{"formula": "trigonal ReNiPdSe6", "sg": "P312", "case": "lattice fixed to that of MnNiPdSe6", "xc": "r2SCAN+rVV10", "remark": "without LO-TO splitting", "highest Γ-point phonon frequency [cm-1]": 238}
{"formula": "monoclinic CdZn3Se2Te2", "sg": "Cm", "case": "under biaxial strain of +2.4% in the (001) plane", "xc": "HSE06 hybrid DFT", "remark": "without LO-TO splitting", "highest Γ-point phonon frequency [cm-1]": 195}